Simulation summary

We ran r²SCAN+rVV10 on SrSi2O5 [Pmn21] and found that its density is 3.40 g/cm^3 and its cohesive energy is 6.42 eV per atom.
When Ti₂CdC MAX phase is calculated with r²SCAN+rVV10, the density is 6.19 g/cm^3, the E_hull (compound itself excluded from the hull) is 15 meV per atom, the cohesive energy is 5.36 eV per atom and the N(E_F) is 0.45 per eV per atom.
We ran r²SCAN+D4 on AlOF [Pmmn] and found that its density is 3.50 g/cm^3 and its E_hull (compound itself excluded from the hull) is 74 meV per atom.
We ran r²SCAN+rVV10 on Ca2BeAs2 [Ibam] and found that its density is 3.68 g/cm^3, its E_hull (compound itself excluded from the hull) is -53 meV per atom and its cohesive energy is 4.03 eV per atom.
When LiTmS₂ [R3̄m] is calculated with DFT-r2SCAN, the density is 5.07 g/cm^3 and the E_hull (compound itself excluded from the hull) is -70 meV per atom.
We ran DFT-r2SCAN on Pd4InAl3 [P21] and found that its density is 8.44 g/cm^3, its E_hull (compound itself excluded from the hull) is 25 meV per atom, its cohesive energy is 4.51 eV per atom and its N(E_F) is 0.24 per eV per atom.
When PbGe₃Se₄ [Pm] is calculated with rev-vdW-DF2, the density is 6.18 g/cm^3 and the E_hull (compound itself excluded from the hull) is 31 meV per atom.
When YNiIn [P6̄2m] is calculated with BEEF-vdW, the density is 7.02 g/cm^3 and the N(E_F) is 0.88 per eV per atom.
When SrSmAl₆ [P6̄m2] is calculated with DFT-r2SCAN, the density is 3.79 g/cm^3, the E_hull (compound itself excluded from the hull) is 67 meV per atom and the N(E_F) is 0.40 per eV per atom.
When Cs3ZnCl5 [I4/mcm] is calculated with r²SCAN+rVV10, the density is 3.58 g/cm^3, the E_hull (compound itself excluded from the hull) is -2 meV per atom and the cohesive energy is 3.29 eV per atom.
When ScPSe [P4/nmm] is calculated with r²SCAN+rVV10, the density is 4.76 g/cm^3, the E_hull (compound itself excluded from the hull) is 53 meV per atom, the cohesive energy is 4.91 eV per atom and the N(E_F) is 0.29 per eV per atom.
When LiGe₂N₃ [C2/m] is calculated with DFT-r2SCAN, the density is 5.97 g/cm^3, the E_hull (compound itself excluded from the hull) is 336 meV per atom and the cohesive energy is 4.07 eV per atom.
We ran DFT-r2SCAN on LuIr₂B₂ [Fddd] and found that its density is 13.54 g/cm^3, its E_hull (compound itself excluded from the hull) is 15 meV per atom, its cohesive energy is 6.98 eV per atom and its N(E_F) is 0.36 per eV per atom.
When AgBiW₂O₈ [I4̄] is calculated with DFT-r2SCAN, the density is 8.34 g/cm^3, the E_hull (compound itself excluded from the hull) is 11 meV per atom and the cohesive energy is 5.52 eV per atom.
We ran DFT-r2SCAN on Ca3Pb2Bi2O12 [R-3] and found that its density is 6.96 g/cm^3, its E_hull (compound itself excluded from the hull) is 17 meV per atom and its cohesive energy is 4.39 eV per atom.
When Mg₂Cu [Fddd] is calculated with DFT-r2SCAN, the density is 3.52 g/cm^3, the E_hull (compound itself excluded from the hull) is -33 meV per atom, the cohesive energy is 2.54 eV per atom and the N(E_F) is 0.28 per eV per atom.
We ran r²SCAN+rVV10 on PbGeS₂ [P2₁] and found that its density is 5.93 g/cm^3 and its cohesive energy is 3.80 eV per atom.
When Na₃VO₄ [Pmn2₁] is calculated with DFT-r2SCAN, the density is 2.60 g/cm^3, the E_hull (compound itself excluded from the hull) is -82 meV per atom and the cohesive energy is 4.75 eV per atom. Measurements on Na3VO4 (cubic) find a density of 2.722 g/cm³.
When NpO3 [C2/m] is calculated with DFT-r2SCAN, the density is 8.75 g/cm^3, the E_hull (compound itself excluded from the hull) is 109 meV per atom and the cohesive energy is 6.08 eV per atom.
We ran DFT-r2SCAN on Sr₂RhTaO₆ [C2/m] and found that its density is 7.37 g/cm^3, its E_hull (compound itself excluded from the hull) is -32 meV per atom and its cohesive energy is 6.15 eV per atom.
We ran DFT-r2SCAN on BaPaOsIr [Pmmn] and found that its density is 11.99 g/cm^3, its cohesive energy is 6.23 eV per atom and its N(E_F) is 0.597 per eV per atom.
When V₂Si₂O₉ [P3m1] is calculated with DFT-r2SCAN, the density is 2.15 g/cm^3, the E_hull (compound itself excluded from the hull) is 52 meV per atom and the cohesive energy is 6.08 eV per atom.
When Ag2HfCl6 [P-31m] is calculated with r²SCAN+rVV10, the density is 4.73 g/cm^3, the E_hull (compound itself excluded from the hull) is 9 meV per atom and the cohesive energy is 3.83 eV per atom.
We ran r²SCAN+rVV10 on LiReAl [P4/nmm] and found that its density is 8.07 g/cm^3, its E_hull (compound itself excluded from the hull) is 58 meV per atom, its cohesive energy is 4.63 eV per atom and its N(E_F) is 0.61 per eV per atom.